Simulation summary

formula & space group & system & method & remark & result \\
\hline
hydroxylated β-Ga2O3(010), with 5.8 terminal OH and 5.8 bridging OH per nm² & - & surface O atom (bonded to 3 Ga; 1.9 Å below the surface's top heavy atom; one of 4 alike) & r2SCAN on r2SCAN+rVV10 geometries & - & atoms-in-molecules (AIM) charge on O in the ground state -1.28 e; Q$_{Bader}$ of O (final state, incl. core-hole charge) -0.78 e; spread of the O 1s initial-state shifts across like atoms (highest minus lowest) 0.16 eV \\
(-111) face of monoclinic-phase HfO$_2$ hydroxylated to 2.3 terminal and 2.3 bridging OH nm⁻² with 2.3 coadsorbed H$_2$O nm⁻² & - & surface O atom (bonded to H and 2 Hf; donating an H bond to O; 1.0 Å below the surface's top heavy atom; one of 3 alike) & r2SCAN on r2SCAN+rVV10 geometries & - & atoms-in-molecules (AIM) charge on O in the ground state -1.34 e; Q$_{Bader}$ of O (final state, incl. core-hole charge) -0.87 e \\
α-cristobalite SiO$_2$(101) with 4.9 Q³ silanols/nm² & - & O atom (in a molecule with no bond to the surface; bonded to H and C; accepting 2 H bonds from O, donating an H bond to O) of intact adsorbed BuOH, adsorbed at a surface density of 0.61 × 10¹⁴ per cm² & r2SCAN on r2SCAN+rVV10 geometries & - & atoms-in-molecules (AIM) charge on O in the ground state -1.24 e; Q$_{Bader}$ of O (final state, incl. core-hole charge) -0.76 e; Bader electron gain ΔN of the adsorbate in response to core ionization (overestimates the transferred charge) 0.13 \\
Si2N2O & Cmc21 & B on Si's site next to O on N's site, charge 0, atom: O with 2 Si at 1.64 to 1.65 Å, part of the defect & r²SCAN & - & QTAIM atomic charge of O in the ground state -1.62 e; O Bader charge variation ΔQ with respect to the perfect lattice 0.02 e \\
pristine (0001) facet of α-phase Al$_2$O$_3$ & - & surface O atom (bonded to 5 Al; 2.2 Å below the adsorbate-free surface's top heavy atom; one of 2 alike) beside intact adsorbed AlEt3, adsorbed at a surface density of 0.73 × 10¹⁴ per cm² & r2SCAN on r2SCAN+rVV10 geometries & at best metastable, as a reacted form is lower & atoms-in-molecules (AIM) charge on O in the ground state -1.70 e; Q$_{Bader}$ of O (final state, incl. core-hole charge) -0.99 e \\
additional O atom in a-WSi$_2$ & - & in one cell, at the most stable site, with nearby atoms Si 1.68, Si 1.71, W 2.28 Å away & r²SCAN & a learned potential made the glass & partial charge on oxygen from Bader analysis -1.62 e; O partial volume (approx.) 12.9 Å3; max. displacement u$_{max}$ of the host atoms (reached by Si) 1.41 Å \\
m-ZrO$_2$ & - & F substituting for O complexed with Ge substituting for Zr, -1 charge state, on the oxygen site with 3 zirconium neighbors between 2.05 and 2.16 Å & r²SCAN & - & net Bader charge of one oxygen atom located 2.2 Å from the centre of the defect -1.30 e; net Bader charge of one oxygen atom located 2.3 Å from the centre of the defect -1.31 e; net Bader charge of one oxygen atom located 2.5 Å from the centre of the defect -1.31 e; net Bader charge of one zirconium atom located 2.9 Å from the centre of the defect 2.67 e; net Bader charge of one oxygen atom located 2.9 Å from the centre of the defect -1.33 e; net Bader charge of one oxygen atom located 3.0 Å from the centre of the defect -1.32 e \\
Rh & Fm-3m & diffusion of interstitial O, highest-energy TS for 3D migration, O neighbors: 3 Rh & r²SCAN & - & q$_{Bader}$(O) -0.87 e; oxygen atomic volume V from Bader partitioning 7.3 Å3 \\
ordered Hf$_{0.5}$Zr$_{0.5}$O$_2$ & Pc & Mg substituting for Hf complexed with an interstitial H atom, defect with net charge -1 in the polar orthorhombic polymorph, (001) planes occupied alternately by hafnium and zirconium & r²SCAN & - & O Bader charge averaged over 2 atoms located 3.7 Å from the center of the defect -1.35 e \\
ZnGaInO$_4$ & P2/m & Ga-on-Zn antisite defect complexed with a Zn-on-Ga antisite defect, row-ordered Ga/Zn, charge state 0 & r²SCAN & - & net Bader charge of one oxygen atom located 4.3 Å from the centre of the defect -1.31 e; net Bader charge of one zinc atom located 4.3 Å from the centre of the defect 1.32 e \\
In$_2$O$_3$(111) (bixbyite, hydroxylated, bridging OH: 3.4 nm⁻²) & - & surface O atom (bonded to 3 In, and to Hf of the adsorbate; 0.6 Å below the adsorbate-free surface's top heavy atom) beside the adsorbed product of the step O-H* + Hf(NEtMe)4 → O-Hf(NEtMe)3* + HNEtMe, adsorbed at a surface density of 0.56 × 10¹⁴ per cm² & r2SCAN on r2SCAN+rVV10 geometries & the product may have lower forms & atoms-in-molecules (AIM) charge on O in the ground state -1.32 e; Q$_{Bader}$ of O (final state, incl. core-hole charge) -0.83 e \\